Computed values

1. intermediate formed when NbI$_{5}$ undergoes gas-phase ligand exchange with Al(C$_{2}$H$_{5}$)$_{3}$ to yield Nb(C$_{2}$H$_{5}$)I$_{4}$ and Al(C$_{2}$H$_{5}$)$_{2}$I, singlet state, after bond formation but before bond cleavage: PBE0-D3(BJ)//ωB97X-D3(BJ) (remark: not checked against measurements) ΔH_298 with respect to the isolated reactants -64.3 kJ mol⁻¹
2. alpha-gallium(III) oxide, Cr at the Ga position (CrGa), zero charge, 3 unpaired e⁻, directional avg.: r²SCAN + T-matrix and Boltzmann transport (remark: this method missed its lab check; leaves out scattering by the defect's spin or reorientation) defect density threshold for 10% suppression of κ$_{ph}$ at T = 300 K 6.4e+20 per cm³
3. ZrB2 [P6/mmm], Ge migration by the vacancy mechanism, on Zr's site, paired with a vacancy of Zr: r²SCAN q$_{Bader}$(Ge) at the transition state 0.21 e, Ge magnetic moment at the saddle point 0 μB, relaxation volume ΔV$_{rel}$ at the transition state 2.0 Å³, closest Ge-B contact in the saddle-point configuration 2.29 Å, closest Ge-Zr contact in the saddle-point configuration 2.60 Å
4. gaseous BMe3(NHMe2), name: (dimethylamine)trimethylboron: CCSD(T)//ωB97X-D3(BJ) (remark: not checked against measurements) vertical IP 9.54 eV, first adiabatic ionization energy 8.27 eV
5. zinc-blende SiGe [F-43m], interstitial vanadium (V, which isn't a vacancy), an ordered alloy, charge +1, spin 2, about Td symmetry, nucleus: Si with 4 Ge at 2.38 to 2.46 Å and 1 V at 2.51 Å, 2.51 Å from the atom with the most spin, mean of 4 alike: HSE06 (remark: the ground state is unsure; a mean over unlike nuclei or directions; the isotropic part lacks core polarization) isotropic hyperfine constant a(²⁹Si) 11.6 MHz, anisotropic HF interaction constant b for ²⁹Si (defined by A∥ = a + 2b) 0.18 MHz
6. BBr$_{3}$ + SiH(CH$_{3}$)$_{3}$ → BHBr$_{2}$ + SiBr(CH$_{3}$)$_{3}$ TS (ligand exchange, gas phase), on the singlet potential energy surface: ωB97X-D3(BJ) imaginary frequency ν‡ (absolute value) 155 1/cm, Hirshfeld charge of the first reactant fragment -0.27 e
7. a-In–Ga–Zn–O with cation ratio In:Ga:Zn = 3:2:1, O atom (bonded to 3 In and 1 Ga; 3.08 Å from the defect) at an O vacancy with one H 2.3 Å away (charge -1; as H on metal; the missing O was bonded to 2 In and 2 Ga; the metals nearest to the vacant site are In at 1.8 Å, Ga at 2.2 Å, In at 2.4 Å, Ga at 2.4 Å and In at 2.8 Å): HSE06 on r²SCAN geometries (remark: such values missed their lab check; a learned potential made the glass; metals trap two of the electrons, and in HSE06 such forms are almost never as stable as charge +1) ¹⁷O QCC (C_Q) 2.22 MHz
8. bare, unpassivated amorphous Al$_{2}$O$_{3}$, surface Al atom (bonded to 4 O, and to N of the adsorbate; 1.2 Å below the adsorbate-free surface's top heavy atom) beside intact adsorbed pyridine, 0.90 nm⁻² coverage: PBEsol ΔSCF on r²SCAN+rVV10 geometries (remark: one small patch, and a learned potential made the glass; a bond of the surface opens) binding energy offset of the aluminum 2p3/2 photoemission peak from the substrate's own peak 0.36 eV